SiC (P63mc), slip by 1/3[1-100] on (0001), 6H polytype, in the glide set, with 10×10²⁰ free holes per cm³ / PBEsol on r2SCAN geometries (remark: not checked against measurements) / unstable stacking energy, atoms relaxed only perpendicular to the fault plane: 2470 mJ/m² / generalized stacking fault energy (GSFE) at the end of the slip path, relaxed only normal to the fault plane: 2.3 mJ/m²
ZrHfO<sub>4</sub> (Pc), silicon at the hafnium position next to the hydrogen interstitial, orthorhombic (polar), alternately stacked (001) planes of Hf and Zr, defect charge +1, C1 point symmetry / DFT (r2SCAN) (remark: the structure may be metastable in r2SCAN) / length of the defect's H-O bond: 0.976 Å / H···A distance (A = nearest acceptor faced by the defect H, here O): 1.889 Å / interatomic distance d_Si–O from the defect Si, averaged over 5 adjacent O atoms: 1.818 Å / total magnetic moment (spin contribution): 0 Bohr magnetons
Ge, magnesium substitutional, most stable geometry for each charge state / hybrid DFT (HSE06) / relaxation volume in charge state -1 with the Fermi level at the valence band maximum: 11.4 Å3 / Ω<sub>rel</sub> for q = -1 with E<sub>F</sub> at the conduction-band minimum: 3.3 Å3 / strain derivative of the defect formation energy, dE_f/dε, for biaxial tension in the (001) plane, q = -1, E<sub>F</sub> at the VBM: -67 meV/% / rate of change of the formation energy with uniaxial-stress tensile strain along [110], q = -1, Fermi energy at the valence band edge, lowest value over orientations: -55 meV/% / max. dE_f/dε over orientations (uniaxial stress ∥ [110], tensile ε > 0, q = -1, E<sub>F</sub> = E<sub>VBM</sub>): -10 meV/%
the gas-phase dissociative ionization e⁻ + Al(C5Me5)Me → AlMe + C5Me5⁺ + 2 e⁻ / ωB97M-V//ωB97X-D3(BJ) (remark: not checked against measurements) / thermodynamic threshold (T = 0 K): 8.62 eV
Zr-substituted Ruddlesden-Popper Sr<sub>2</sub>TiO<sub>4</sub> (2 Zr on Ti sites per 4 f.u.), stress-free P21/c cell, most stable atomic arrangement found / r2SCAN+rVV10 (remark: not checked against measurements) / average Sr bond length: 2.672 Å / shortest bond distance involving strontium: 2.400 Å / ECN of Sr: 7.8 / maximum Sr displacement from the ideal position: 0.09 Å / average Zr bond length: 2.072 Å / shortest bond distance involving zirconium: 2.058 Å
Ga<sub>3</sub>Ni<sub>2</sub> (P-3m1) / DFT (PBEsol) (remark: not checked against measurements) / ħ²ω_p² (Drude, E ∥ a): 34.7 eV² / squared Drude plasma frequency (ħω_p)² along c: 21.0 eV²
aqueous conversion of [Hf(C2O4)(OH)2(H2O)3] (pentagonal bipyramidal, singlet, ligand bound by 2 carboxyl O) to [Hf(C2O4)(OH)2(H2O)4] (dodecahedral, singlet, ligand bound by 2 carboxyl O), balanced by liquid water; ligand, in any protonation state: oxalate / PBE0-D3(BJ)/SMD//B3LYP-D4 with no outer waters (remark: not checked against measurements) / standard-state Gibbs free energy change (25 °C): 36.1 kJ mol⁻¹
neutral S atom interacting with a neutral Mn atom in vacuum, lowest-lying state found, measured from the free-atom dissociation limit / scalar-relativistic MP2 (remark: not checked against measurements) / interatomic potential at 0.2 Å: 7684.3 eV / interatomic potential at 0.25 Å: 4898.6 eV / interatomic potential at 0.3 Å: 3205.9 eV / interatomic potential at 0.35 Å: 2179.6 eV / interatomic potential at 0.4 Å: 1531.4 eV / interatomic potential at 0.45 Å: 1103.1 eV
Ti(NH<sub>2</sub>)Cl<sub>3</sub>(ads) → Ti(NH<sub>2</sub>)Cl<sub>2</sub>(ads) + Cl(ads) on TiN(100) with mixed N/Ti termination / optB88-vdW//rev-vdW-DF2 (remark: the same calculation in rev-vdW-DF2 missed its lab check) / intrinsic activation energy of the surface step, from the adsorbed reactant: 1.15 eV
organosilicate glass (SiCOH) with two methyl groups to three Si (modelled as Si27C18O45H54), one He atom, at one cell's bottleneck, centred 1.77 Å from the nearest atom of the undisturbed glass, closest contact He to H 2.18 Å / PBE0-D3(BJ) on r2SCAN+rVV10 geometries (remark: not checked against measurements; the glass is a bond-switching model) / activation energy of permeability (peak of the lowest-barrier path across the glass, gas-phase reference): 0.06 eV / percolation barrier for diffusion through the glass, measured from the deepest site: 0.11 eV
the reaction N2H4* → 2 NH2* on Mo(110) precovered with 2.7 CH2CHCH2 per nm², 1.12 nm² cell / rev-vdW-DF2 (remark: this method missed its lab check on clean surfaces' barriers; any barrier to entering the layer is left out) / transition-state level on the energy profile, with the gas-phase reactant as zero: -0.96 eV
the aqueous conversion of [Ni(OH)3(H2O)3]⁻ (distorted octahedral, triplet) to [Ni(OH)3(H2O)2]⁻ (square pyramidal, triplet), balanced by liquid water / r2SCAN-D4/SMD//B3LYP-D4 with no outer waters (remark: not checked against measurements) / standard-state Gibbs free energy change (25 °C): 0.5 kJ mol⁻¹